DFT results

r2SCAN on HSE06 geometries run on α-Al2O3 in R-3c, Cl on O's site next to Ga on Al's site, charge 0, spin 1/2, about C1 symmetry, nucleus: O with 3 Al at 1.81 to 1.93 Å and 1 Ga at 1.90 Å, 1.9 Å from the atom with the most spin (remark: this charge is never the stable one) finished: ¹⁷O quadrupole coupling constant = 1.53 MHz, ∫(ρ↑ − ρ↓) dV over the atom's Voronoi cell = 0.118 electrons
HSE06 run on HfSiO4 in I41/amd, vanadium (V, which isn't a vacancy) on Hf's site, charge -1, spin 1, about Cs symmetry, nucleus: O with 1 Si at 1.62 Å, 1 Hf at 2.10 Å and 1 V at 2.28 Å, 2.28 Å from the atom with the most spin (remark: the sign means little, as η is near 1) finished: ¹⁷O quadrupole coupling constant = 3.01 MHz, asymmetry parameter η = 0.92
r2SCAN on HSE06 geometries run on m-HfO2, substitutional S on the O site paired with substitutional Si on the Hf site (S_O–Si_Hf), charge -1, spin 1/2, on the O site with 4 Hf at a mean 2.20 Å, about C1 symmetry, nucleus: O with 3 Hf at 2.08 to 2.15 Å, 2.72 Å from the atom with the most spin (remark: this charge is never the stable one) finished: ¹⁷O quadrupole coupling constant = 0.82 MHz, ∫(ρ↑ − ρ↓) dV over the atom's Voronoi cell = 0.041 electrons
HSE06 run on hexagonal La2O3 in P-3m1, Zr on La's site, charge 0, spin 1/2, about Cs symmetry, nucleus: O with 1 Zr at 2.15 Å and 3 La at 2.32 to 2.37 Å, 2.15 Å from the atom with the most spin (remark: this charge is never the stable one; the sign means little, as η is near 1) finished: ¹⁷O quadrupole coupling constant = -1.22 MHz, asymmetry parameter η = 0.92
PBEsol on HSE06 geometries run on C in Fd-3m, Ge on C's site next to O on C's site, charge -1, spin 1/2, about C1 symmetry, nucleus: O with 1 C at 1.31 Å and 1 Ge at 1.71 Å, part of the defect, 1.88 Å from the atom with the most spin (remark: the sign means little, as η is near 1) finished: ¹⁷O quadrupole coupling constant = -8.38 MHz
r2SCAN on HSE06 geometries run on HfZrO4 in Pc, no. 7, substitutional C on the O site paired with substitutional Ta on the Hf site (C_O–Ta_Hf), polar orthorhombic phase, Hf and Zr in alternate (001) planes, charge 0, spin 1/2, on the O site with 2 Hf and 1 Zr at a mean 2.11 Å, about C1 symmetry, nucleus: O with 1 Hf at 2.05 Å, 1 Ta at 2.11 Å and 1 Zr at 2.19 Å, 2.69 Å from the atom with the most spin (remark: this charge is never the stable one) finished: ¹⁷O quadrupole coupling constant = 1.92 MHz, ∫(ρ↑ − ρ↓) dV over the atom's Voronoi cell = 0.043 electrons
r2SCAN on HSE06 geometries run on rutile GeO2 in P42/mnm, Cr on Ge's site, charge 0, spin 1, about D2h symmetry, nucleus: O with 2 Ge at 1.89 Å and 1 Cr at 1.90 Å, 1.9 Å from the atom with the most spin, mean of 2 alike finished: ¹⁷O quadrupole coupling constant = 5.58 MHz, ∫(ρ↑ − ρ↓) dV over the atom's Voronoi cell = -0.030 electrons
r2SCAN on HSE06 geometries run on β-Ga2O3 in C2/m, no. 12, substitutional Mg on the Ga site paired with substitutional Mg on the Ga site (Mg_Ga–Mg_Ga), charge 0, spin 1, on the Ga site with 4 O at a mean 1.84 Å and the Ga site with 6 O at a mean 2.00 Å, about C1 symmetry, nucleus: O with 3 Ga at 1.86 to 2.00 Å, 2.48 Å from the atom with the most spin finished: ¹⁷O quadrupole coupling constant = 2.39 MHz, ∫(ρ↑ − ρ↓) dV over the atom's Voronoi cell = 0.178 electrons
DD-PBE0 on HSE06 geometries run on cubic Y2O3 in Ia-3, no. 206, O vacancy defect paired with an Y vacancy defect (Vac_O–Vac_Y), charge -2, spin 1/2, on the Y site with 6 O at a mean 2.28 Å, about C1 symmetry, nucleus: O with 4 Y at 2.22 to 2.34 Å, 4.29 Å from the atom with the most spin (remark: the sign means little, as η is near 1) finished: ¹⁷O quadrupole coupling constant = 0.76 MHz
r2SCAN on HSE06 geometries run on quartz (SiO2) in P3221, no. 154, substitutional B on the Si site paired with substitutional Zr on the Si site (B_Si–Zr_Si), charge 0, spin 1/2, about C1 symmetry, nucleus: O with 1 B at 1.49 Å and 1 Si at 1.64 Å, 2.09 Å from the atom with the most spin finished: ¹⁷O quadrupole coupling constant = 7.60 MHz, ∫(ρ↑ − ρ↓) dV over the atom's Voronoi cell = 0.383 electrons
r2SCAN on HSE06 geometries run on wurtzite ZnO in P63mc, no. 186, substitutional Na on the Zn site paired with an O vacancy defect (Na_Zn–Vac_O), charge 0, spin 1/2, about Cs symmetry, nucleus: O with 4 Zn at 1.94 to 2.00 Å, 1.94 Å from the atom with the most spin, mean of 2 alike (remark: this charge is never the stable one) finished: ¹⁷O quadrupole coupling constant = -0.99 MHz, ∫(ρ↑ − ρ↓) dV over the atom's Voronoi cell = 0.024 electrons
r2SCAN on HSE06 geometries run on zircon (ZrSiO4), substitutional F on the O site paired with a Si vacancy defect (F_O–Vac_Si), charge 0, spin 1/2, about Cs symmetry, nucleus: O with 1 O at 1.31 Å and 2 Zr at 2.17 to 2.84 Å, with the most spin, mean of 2 alike finished: ¹⁷O quadrupole coupling constant = -13.8 MHz, ∫(ρ↑ − ρ↓) dV over the atom's Voronoi cell = 0.495 electrons
r2SCAN on HSE06 geometries run on anatase TiO2 in I41/amd, Co on Ti's site, charge +2, spin 3/2, about C1 symmetry, nucleus: O with 1 Co at 1.76 Å and 2 Ti at 2.02 to 2.08 Å, 1.76 Å from the atom with the most spin (remark: a lower, rearranged state exists) finished: ¹⁷O quadrupole coupling constant = -3.94 MHz, ∫(ρ↑ − ρ↓) dV over the atom's Voronoi cell = 0.228 electrons
r2SCAN on HSE06 geometries run on c-In2O3, substitutional Hf on the In site paired with substitutional Mg on the In site (Hf_In–Mg_In), charge +1, spin 1/2, on the In site with 6 O at a mean 2.18 Å and the In site with 6 O at a mean 2.19 Å, about C1 symmetry, nucleus: O with 1 Mg at 2.18 Å and 2 In at 2.19 to 2.29 Å, with the most spin finished: ¹⁷O quadrupole coupling constant = -11.3 MHz, ∫(ρ↑ − ρ↓) dV over the atom's Voronoi cell = 0.661 electrons
r2SCAN on HSE06 geometries run on monoclinic ZrO2 in P21/c, Al on Zr's site next to La on Zr's site, charge -1, spin 1/2, about C1 symmetry, nucleus: O with 1 Al at 1.88 Å, 1 O at 2.12 Å, 1 Zr at 2.15 Å and 1 La at 2.50 Å, with the most spin (remark: this charge is never the stable one) finished: ¹⁷O quadrupole coupling constant = -7.25 MHz, ∫(ρ↑ − ρ↓) dV over the atom's Voronoi cell = 0.482 electrons
DD-PBE0 on HSE06 geometries run on rutile SnO2 in P42/mnm, no. 136, substitutional N on the O site paired with substitutional Zn on the Sn site (N_O–Zn_Sn), charge 0, spin 1/2, about C1 symmetry, nucleus: O with 1 N at 1.34 Å, 1 Zn at 2.15 Å and 1 Sn at 2.27 Å, part of the defect, 1.34 Å from the atom with the most spin (remark: the sign means little, as η is near 1) finished: ¹⁷O quadrupole coupling constant = -12.0 MHz